DFT results

free-standing (001) slab of polar orthorhombic (Pca21) HfO2 with 4 cation layers, uncapped film with its in-plane lattice relaxed, polar direction c, areas of the unrelaxed cut, sides named by that cut's polarization by r2SCAN+rVV10 (remark: not checked against measurements; the film left that phase as it relaxed, and what it became depends on the search) → effective coordination number in cation layer 1 (counted from the polarization's positive face) 5.0, effective coordination number in cation layer 2 (counted from the polarization's positive face) 5.8, effective coordination number in cation layer 3 (counted from the polarization's positive face) 5.8, effective coordination number in cation layer 4 (counted from the polarization's positive face) 5.0
a free-standing (001) film of 6 cation layers cut from non-polar orthorhombic (Pbcn) Hf0.5Zr0.5O2, indexed on a 5.0 × 5.7 × 5.2 Å cell, Hf and Zr in alternate planes, bare by r2SCAN+rVV10 (remark: not checked against measurements) → effective coordination number in cation layer 1 (counted from the surface, mean of both faces) 4.6, effective coordination number in cation layer 2 (counted from the surface, mean of both faces) 5.8, effective coordination number in cation layer 3 (counted from the surface, mean of both faces) 5.8
isolated slab with 2 metal-atom layers built from bulk P42/nmc ZrO2 in the (101) orientation, hkl relative to a 3.6 Å × 3.6 Å × 5.2 Å cell, unpassivated by r2SCAN+rVV10 (remark: not checked against measurements) → effective coordination number in cation layer 1 (counted from the surface, mean of both faces) 6.3